Calculated properties

| Formula | Space group | System | Method | Result |
|---|---|---|---|---|
| InAlO3 | R3c | -1% biaxial strain in the (0001) plane | PET-MAD-S 1.6 (machine-learned potential) | volume 10.1 A^3/atom |
| NiPt2Cu4 | R3m | - | DFT (LDA) | density of states N(E) averaged over approximately EF ± 0.2 eV 0.800 states/eV per atom; degree of spin polarisation around EF -32.65 %; maximum local spin moment 0.495 Bohr magnetons |